{"compound": "NiGa2S4", "system": "neutral missing gallium atom (V_Ga) in a sheet, 28-site supercell", "method": "DFT (PBE)", "z_max − z_min of the atomic positions [angstrom]": 8.811, "mean radial shift ⟨Δr⟩ of the defect's first neighbours (negative if inward) [angstrom]": -0.271, "maximum host-atom displacement [angstrom]": 0.426}
{"compound": "LuPd3", "space_group": "Pm-3m", "system": "neutral lutetium-on-palladium antisite defect (Lu_Pd), 32-site supercell", "method": "DFT (PBEsol)", "remark": "doubtful", "D(E) averaged from about 0.4 eV below to about 0.4 eV above EF [states/eV per atom]": 0.241}
{"compound": "SnSSe", "space_group": "P21/m", "system": "sheet, 1L nanosheet", "method": "PET-OMat-S+D3(BJ) (machine-learned potential)", "heat of formation [eV/atom]": -0.37}
{"compound": "C54 TiGe2", "space_group": "Fddd", "system": "(100) surface, 5.1 Å film", "method": "PW91", "computed energy gap [eV]": 0.00, "measured": "bulk TiGe2 (Fddd): band gap = 0 eV (metallic, no gap)"}
{"compound": "InGa2P3 (100)", "space_group": "I-4m2", "system": "slab thickness = 7.9 Å", "method": "DFT (PBEsol)", "mean nearest-neighbour distance [angstrom]": 2.371, "distance between the top and bottom atomic planes of the slab [angstrom]": 6.498, "shortest interatomic distance [angstrom]": 2.319}
{"compound": "B2 NiAl", "space_group": "Pm-3m", "system": "(110) surface, 10.2 Å film", "method": "revPBE", "computed energy gap [eV]": 0.00, "measured": "bulk NiAl (CsCl structure, Pm-3m): band gap = 0 eV (metallic, no gap)"}
{"compound": "Sc2Ge2Se5", "space_group": "P-3m1", "system": "sheet, 1 layer", "method": "rev-vdW-DF2", "EA [eV]": 5.08}
{"compound": "TiW4 (100)", "space_group": "C2/m", "system": "slab thickness = 12.8 Å", "method": "DFT (PBEsol)", "E_surf [J/m²]": 3.69}